First-principles data

vapor-phase elimination of atomic F from TiF2(OH)2 to give TiF(OH)2 by r2SCAN-D4//ωB97X-D3(BJ) (remark: not checked against measurements) → bond dissociation energy at 0 K 6.03 eV
HCOO on CH2CHCH2/Mo(110) at a precoverage of 2.7 CH2CHCH2/nm², lateral cell area: 1.12 nm² by rev-vdW-DF2 → total net Bader charge summed over the adsorbate atoms -1.38 e, change in work function due to adsorption 0.00 eV, highest-frequency harmonic mode of the adsorbate 2953 cm-1
Cl⁻ loss from gaseous BCl3(py) upon electron attachment to leave BCl2(py), py: pyridine by r2SCAN-D4//ωB97X-D3(BJ) (remark: not checked against measurements) → 0 K thermochemical threshold energy -0.05 eV
monoclinic HfO2 (No. 14), Ag_i defect, N↑ − N↓ equivalent to 1 μB at q = 0 and 0 μB at q = -1 by DD-r2SCAN (remark: one charge is never the lowest (negative U); such values missed their lab check) → reorganization energy in charge state 0, from the optimized geometry of charge state -1 1.50 eV, reorganization energy in charge state -1, from the optimized geometry of charge state 0 1.09 eV
gaseous P(iPr)Cl2⁺, doublet, cation of: dichloro(isopropyl)phosphine by ωB97X-D3(BJ) → E_ZPE 2.693 eV
ZrO2 in the polar orthorhombic Pca2_1 structure with Al replacing 3.12% and Sc replacing 3.12% of the cations, charge-balanced by vacancies on 1.56% of the O sites, fully relaxed, one Zr30AlScO63 special quasirandom structure (SQS), single-domain, x_1 along the long axis and x_3 along P, with P referenced to fluorite by r2SCAN (remark: not checked against measurements) → piezoelectric tensor component e33 -1.32 C m⁻², piezoelectric tensor component e31 -1.83 C m⁻², piezoelectric tensor component e32 -1.78 C m⁻², piezoelectric tensor component e15 -0.30 C m⁻², piezoelectric tensor component e24 0.82 C m⁻²
periclase (MgO), B_Mg-B_Mg, charge 0, C2 symmetry, local vibrational mode: the 2nd highest of 6, shared by the defect's B and B by PBEsol at r2SCAN's lattice (remark: its lab check passed, but had no case like this; the structure may be metastable in r2SCAN) → harmonic vibrational frequency 881 cm-1
Mo2N (fcc metal with ordered N in half of its octahedral holes)(001) / hcp Ru(0001) junction, written bottom/top, 6:17 surface unit cells matched, mismatch strain up to 1.8%, each crystal twisted by 4° from the previous one (close-packed rows) by r2SCAN + Landauer transport (remark: this method missed its lab check on sharp joins of pure metals; an idealized interface; may not be converged) → resistance–area product (RA) 2.07 fΩ m², average reflection probability for electrons incident from the lower Mo2N 51.8 %, mean reflection coefficient for electrons arriving from the top Ru layer 81.0 %, specific Landauer conductance (per unit area) 0.3213 ×10¹⁵ S/m²